## tetragonal TiZr$_{2}$O$_{6}$ (space group #136)
r2SCAN results
volume: 12.0 Å³ per atom

## orthorhombic Nb$_{8}$SrO$_{14}$ (space group #55), temperature: 600
r2SCAN results
lattice thermal conductivity along c at 600 K by the Boltzmann equation in r2SCAN: 2.75 W/(m K)

## Bi6MoO12 (space group P21), (001) surface
r2SCAN results
surface energy: 0.30 J/m²

## cubic Zn$_{3}$MgS$_{4}$ (space group #215)
derived from AMSET without the carriers' screening of phonons (r²SCAN's bands fitted to HSE06's, with spin-orbit coupling), and from the phonons' Boltzmann equation (r²SCAN+rVV10) results
peak figure of merit with electrons at 600 K for the lattice scaled from 300 K: 0.0211